{"compound": "MgPo", "space_group": "P63mc", "method": "the relaxation of a second structure type (r2SCAN)", "DFT-calculated bandgap E_g of the NaCl-type polymorph [eV]": 0.47}